Calculated properties

We ran CHGNet 0.3.0+D3(BJ) (machine-learned potential) on CdI2-type MgI2 (P-3m1) (+1% biaxial strain in the (0001) plane) and found that its energy relative to the unstrained cell is 0.620 meV/atom and its mean in-plane stress, positive in tension is 0.301 GPa.
We ran MACE-MPA-0+D3(BJ) (machine-learned potential) on ZrHfO4 (P-4m2) (+2.4% biaxial strain in the (001) plane) and found that its energy relative to the unstrained cell is 21.97 meV/atom and its mean in-plane stress, positive in tension is 12.52 GPa.